Simulation summary

| Compound | Case | Functional | Remark | Result |
|---|---|---|---|---|
| SiO<sub>2</sub>/Si(110) stack | Si dangling bond (backed by three O) (charge 0; spin moment 1 μB; 4.3 Å into the amorphous SiO2 from the interface; nearest its centre are Si at 0.0 Å, O at 1.6 Å and O at 1.6 Å) in a stack | PBEsol on HSE06 geometries | atoms' shifts narrowly missed their lab check; one small model of the interface | defect-induced initial-state O 1s core-level shift for one atom 3.5 Å from the defect center 0.01 eV; defect-induced O 1s XPS binding energy shift in the initial-state approximation, averaged over 2 atoms located 3.7 Å from the center of the defect 0.01 eV; defect-induced initial-state O 1s core-level shift for one atom 3.8 Å from the defect center 0.00 eV; defect-induced initial-state O 1s core-level shift for one atom 3.9 Å from the defect center 0.01 eV; defect-induced O 1s XPS binding energy shift in the initial-state approximation, averaged over 2 atoms located 4.0 Å from the center of the defect 0.01 eV; defect-induced initial-state O 1s core-level shift for one atom 4.1 Å from the defect center 0.00 eV |
| a-HfO<sub>2</sub> on a-SiO<sub>2</sub> | interstitial H (charge +1; 5.7 Å into the amorphous SiO2 from the interface; nearest its centre are H at 0.0 Å, O at 1.0 Å and O at 1.9 Å) in a stack | PBEsol on HSE06 geometries | atoms' shifts narrowly missed their lab check; one small model of the interface | defect-induced initial-state O 1s core-level shift for one atom 3.4 Å from the defect center 1.07 eV |
| amorphous Al2O3 on amorphous InGaZnO4 | C on O's site with added H (charge +4; spin moment 1 μB; 0.4 Å into the amorphous InGaZnO4 from the interface; nearest its centre are C at 0.5 Å, H at 0.5 Å and O at 1.6 Å) in a stack | PBEsol on HSE06 geometries | atoms' shifts narrowly missed their lab check; one small model of the interface; includes a wider rearrangement of the stack; atoms move off their sites; a lower structure may be missing | defect-induced initial-state O 1s core-level shift for one atom 3.2 Å from the defect center 0.53 eV; defect-induced initial-state Al 2p core-level shift for one atom 3.5 Å from the defect center 1.55 eV; defect-induced initial-state Ga 2p core-level shift for one atom 3.5 Å from the defect center 0.64 eV; defect-induced initial-state Al 2p core-level shift for one atom 3.6 Å from the defect center 0.45 eV; defect-induced initial-state O 1s core-level shift for one atom 3.6 Å from the defect center 0.42 eV |
| amorphous HfO2 on amorphous Al2O3 | interstitial H (charge -1; 4.2 Å into the amorphous HfO2 from the interface; nearest its centre are H at 0.0 Å, Hf at 2.0 Å and Hf at 2.0 Å) in a stack | PBEsol on HSE06 geometries | atoms' shifts narrowly missed their lab check; one small model of the interface; includes a wider rearrangement of the stack | defect-induced initial-state O 1s core-level shift for one atom 3.3 Å from the defect center -0.08 eV; defect-induced initial-state O 1s core-level shift for one atom 3.6 Å from the defect center -0.40 eV; defect-induced initial-state O 1s core-level shift for one atom 3.7 Å from the defect center 0.11 eV |
| monoclinic HfO<sub>2</sub>(010) sandwiched between TiN(001) electrodes with an excess of 7.5 O atoms/nm² | Al on N's site (in the electrode's outer plane; nearest its centre are Al at 0.0 Å, O at 1.8 Å and N at 2.0 Å) in a stack | PBEsol on r2SCAN geometries | atoms' shifts narrowly missed their lab check; one small model of the interface; includes a wider rearrangement of the stack; atoms move off their sites | defect-induced initial-state O 1s core-level shift for one atom 1.8 Å from the defect center 0.38 eV; change in N 1s binding energy on introducing the defect (initial-state model, single atom, lower in value of 2 kinds of site 2.0 Å from the defect centre) 0.05 eV; defect-induced N 1s core-level binding energy shift (initial-state approximation, single atom at 2.0 Å from the defect centre, higher-valued of 2 groups there) 0.16 eV; defect-induced initial-state N 1s core-level shift for one atom 2.1 Å from the defect center 0.02 eV; defect-induced initial-state N 1s core-level shift for one atom 2.2 Å from the defect center 0.14 eV; defect-induced initial-state N 1s core-level shift for one atom 2.3 Å from the defect center 0.83 eV |
| SiO2 on the polar faces of 4H-SiC | interstitial H (charge +1; 0.6 Å into the amorphous SiO2 from the interface at the Si face (0001) of 4H-SiC; nearest its centre are H at 0.0 Å, Si at 1.5 Å and H at 1.9 Å) in a stack | PBEsol on HSE06 geometries | atoms' shifts narrowly missed their lab check; one small model of the interface | defect-induced initial-state O 1s core-level shift for one atom 2.8 Å from the defect center 0.45 eV; defect-induced initial-state O 1s core-level shift for one atom 2.9 Å from the defect center 0.37 eV; defect-induced initial-state O 1s core-level shift for one atom 3.0 Å from the defect center 0.46 eV; defect-induced Si 2p XPS binding energy shift in the initial-state approximation, averaged over 2 atoms located 3.2 Å from the center of the defect 0.31 eV; defect-induced Si 2p XPS binding energy shift in the initial-state approximation, averaged over 2 atoms located 3.3 Å from the center of the defect 0.54 eV |
| monoclinic ZrO<sub>2</sub>(010) sandwiched between TiN(001) electrodes with an excess of 5.5 O atoms/nm² | Al on Zr's site (3.4 Å into the monoclinic ZrO2(010) from the electrode's outer plane; nearest its centre are Al at 0.0 Å, O at 1.7 Å and O at 1.8 Å) in a stack | PBEsol on r2SCAN geometries | atoms' shifts narrowly missed their lab check; one small model of the interface; includes a wider rearrangement of the stack; atoms move off their sites | defect-induced initial-state O 1s core-level shift for one atom 1.7 Å from the defect center -0.11 eV; defect-induced ΔE<sub>B</sub>(O 1s) (initial state, one atom 1.8 Å from the defect center, 3rd highest of 3 distinct values there) -0.17 eV; defect-induced O 1s BE shift without final-state effects (one atom 1.8 Å from the defect center, 2nd highest signed value of the 3 site types there) -0.03 eV; defect-induced chemical shift of the oxygen 1s binding energy (initial state, one atom, highest value among 3 environments at 1.8 Å from the defect centre) 0.31 eV; defect-induced initial-state O 1s core-level shift for one atom 2.1 Å from the defect center -0.35 eV; defect-induced initial-state Zr 3d core-level shift for one atom 3.0 Å from the defect center -0.07 eV |
| amorphous SiO2 on amorphous InGaZnO4 | O vacancy (charge +2; 1.3 Å into the amorphous InGaZnO4 from the interface; nearest its centre are In at 2.1 Å, O at 2.6 Å and O at 2.8 Å) in a stack | PBEsol on HSE06 geometries | atoms' shifts narrowly missed their lab check; one small model of the interface; includes a wider rearrangement of the stack; atoms move off their sites | initial-state O 1s binding-energy shift caused by the defect (mean over 2 atoms 3.0 Å from the defect's centre, the highest in value of 3 sorts there) 0.50 eV; defect-induced initial-state Ga 2p core-level shift for one atom 3.2 Å from the defect center 0.58 eV; defect-induced initial-state Zn 2p core-level shift for one atom 3.2 Å from the defect center 0.28 eV; defect-induced O 1s XPS binding energy shift in the initial-state approximation, averaged over the 2 atoms forming the lower-valued of 2 sets located 3.4 Å from the center of the defect 0.45 eV; defect-induced O 1s core-level binding energy shift (initial-state approximation, single atom at 3.4 Å from the defect centre, higher-valued of 2 groups there) 0.52 eV; change in Si 2p binding energy on introducing the defect (initial-state model, single atom, lower in value of 2 kinds of site 3.4 Å from the defect centre) 0.40 eV |
| a-Al<sub>2</sub>O<sub>3</sub> on a-SiO<sub>2</sub> | interstitial H (charge +1; 1.9 Å into the amorphous SiO2 from the interface; nearest its centre are H at 0.0 Å, O at 1.0 Å and O at 2.2 Å) in a stack | PBEsol on HSE06 geometries | atoms' shifts narrowly missed their lab check; one small model of the interface | defect-induced O 1s core-level binding energy shift (initial-state approximation, single atom at 3.0 Å from the defect centre, higher-valued of 2 groups there) 0.77 eV; defect-induced initial-state O 1s core-level shift for one atom 3.1 Å from the defect center 0.67 eV; defect-induced initial-state Si 2p core-level shift for one atom 3.1 Å from the defect center 0.85 eV; defect-induced initial-state O 1s core-level shift for one atom 3.3 Å from the defect center 0.10 eV; defect-induced initial-state O 1s core-level shift for one atom 3.4 Å from the defect center 0.88 eV; defect-induced initial-state Si 2p core-level shift for one atom 3.5 Å from the defect center 0.77 eV |
| amorphous Al2O3 on amorphous InGaZn4O7 | Si on Zn's site with added H (charge +3; 2.3 Å into the amorphous InGaZn4O7 from the interface; nearest its centre are O at 1.6 Å, Zn at 1.9 Å and Zn at 2.1 Å) in a stack | PBEsol on HSE06 geometries | atoms' shifts narrowly missed their lab check; one small model of the interface; includes a wider rearrangement of the stack | defect-induced initial-state O 1s core-level shift for one atom 2.6 Å from the defect center 0.77 eV; defect-induced initial-state O 1s core-level shift for one atom 2.8 Å from the defect center 0.19 eV; defect-induced initial-state O 1s core-level shift for one atom 2.9 Å from the defect center 0.84 eV; defect-induced initial-state Zn 2p core-level shift for one atom 3.3 Å from the defect center 0.68 eV; defect-induced initial-state Zn 2p core-level shift for one atom 3.5 Å from the defect center 1.21 eV; defect-induced initial-state O 1s core-level shift for one atom 3.6 Å from the defect center 1.29 eV |